DFT results

Calculations on cubic Sr6HfO8 [Fm-3m] (gap: G0W0, wavelength: 193, thickness: 500) with DFT (r2SCAN) yield a calculated Kane energy parameter of the lowest vertical band-to-band transition of 4.21 eV.